Calculated properties

Task: estimate the HSE result for hydrogen interstitial defect in a-In-Sb-O, In/Sb = 5/1 (no. of sampled sites that can trap electrons: 12, Fermi level position: CBM) (remark: a learned potential made the glass; not checked against measurements).
Answer: proportion of sites with a stable charge of +1 100 %